Calculated properties

wurtzite AlN co-doped with In (12.5% of cation sites) and Y (12.5% of cation sites), cell and ions relaxed to zero stress, single Al36In6Y6N48 SQS cell by PBEsol (remark: the same calculation in r2SCAN+rVV10 missed its lab check) → optical permittivity perpendicular to c 5.33, optical permittivity along c 5.55
wurtzite AlN co-doped with Li (4.17% of cation sites) and Hf (8.33% of cation sites), cell and ions relaxed to zero stress, single Al42Hf4Li2N48 SQS cell by LDA (remark: the same calculation in r2SCAN+rVV10 missed its lab check) → optical permittivity perpendicular to c 4.79, optical permittivity along c 5.05
wurtzite AlN co-doped with Mg (4.17% of cation sites) and Ge (4.17% of cation sites), cell and ions relaxed to zero stress, single Al44Mg2Ge2N48 SQS cell by r2SCAN (remark: the same calculation in r2SCAN+rVV10 missed its lab check) → optical permittivity perpendicular to c 4.23, optical permittivity along c 4.42
wurtzite Al0.75Sc0.25N co-doped with Mg (4.17% of cation sites) and Zr (4.17% of cation sites), cell and ions relaxed to zero stress, single Al32Sc12Zr2Mg2N48 SQS cell by HSE06 (remark: the same calculation in r2SCAN+rVV10 missed its lab check) → optical permittivity perpendicular to c 4.73, optical permittivity along c 4.95